Compound  System  Functional  Remark  Result
aqueous oxidation of the Si-Si bond of Si(SiH3)F2-SiH3 (a cluster model of silicon) by peracetic acid with HF  microsolvated by 3 additional waters, 1 M etchant with its components preassociated, oxidation via a stepwise route  r²SCAN-D4/SMD//B3LYP-D4  this method missed its lab check  Gibbs energy of the reactant complex relative to the separated reactants (25 °C) 19.1 kJ/mol; Gibbs energy of the first transition state relative to the separated reactants (Si-O forms and H transfer, 25 °C) 29.4 kJ/mol; Gibbs energy of the intermediate relative to the separated reactants (adduct, 25 °C) 25.0 kJ/mol; Gibbs energy of the second transition state relative to the separated reactants (Si-O forms, Si-Si breaks, O-O breaks and H transfer, 25 °C) 22.9 kJ/mol; Gibbs energy of the product complex relative to the separated reactants (25 °C) -528.2 kJ/mol
the aqueous cleavage of the Si-O bond of Si(OSiH3)2F-OSiH3 (a cluster model of SiO2) by HF with HCl  3 further explicit waters, etchant at 1 mol/L, its parts already together, associative path  r²SCAN-D4/SMD//B3LYP-D4  this method missed its lab check  Gibbs energy of the reactant complex relative to the separated reactants (25 °C) 29.9 kJ/mol; Gibbs energy of the first transition state relative to the separated reactants (Si-F forms and H transfer, 25 °C) 61.7 kJ/mol; Gibbs energy of the first intermediate relative to the separated reactants (adduct, 25 °C) 45.4 kJ/mol; Gibbs energy of the second transition state relative to the separated reactants (H transfer, 25 °C) 48.4 kJ/mol; Gibbs energy of the second intermediate relative to the separated reactants (adduct, 25 °C) 49.5 kJ/mol; Gibbs energy of the product complex relative to the separated reactants (25 °C) 31.9 kJ/mol
cleavage of the Si–O bond by HF in water for the Si(OH)3-OSiH3 cluster model of SiO2  6 additional explicit water molecules, 1 M etchant, associative mechanism  ωB97M-V/C-PCM//B3LYP-D4  this method missed its lab check  Gibbs energy of the reactant complex relative to the separated reactants (25 °C) 24.6 kJ/mol; Gibbs energy of the first transition state relative to the separated reactants (Si-F forms, 25 °C) 67.7 kJ/mol; Gibbs energy of the first intermediate relative to the separated reactants (adduct, 25 °C) 45.8 kJ/mol; Gibbs energy of the second transition state relative to the separated reactants (H transfer, 25 °C) 41.5 kJ/mol; Gibbs energy of the second intermediate relative to the separated reactants (adduct, 25 °C) 39.4 kJ/mol; Gibbs energy of the product complex relative to the separated reactants (25 °C) 13.0 kJ/mol
the aqueous oxidation of the Si-H bond of SiH(SiH3)2-H (a cluster model of silicon) by H2O2 with F⁻  3 further explicit waters, etchant at 1 mol/L, its parts already together, multistep oxidation  r²SCAN-D4/SMD//B3LYP-D4  this method missed its lab check  Gibbs energy of the reactant complex relative to the separated reactants (25 °C) 23.6 kJ/mol; Gibbs energy of the first transition state relative to the separated reactants (Si-F forms, 25 °C) 64.4 kJ/mol; Gibbs energy of the intermediate relative to the separated reactants (adduct, 25 °C) 56.3 kJ/mol; Gibbs energy of the second transition state relative to the separated reactants (H-O forms, Si-H breaks, O-O breaks and H transfer, 25 °C) 81.0 kJ/mol; Gibbs energy of the product complex relative to the separated reactants (25 °C) -385.6 kJ/mol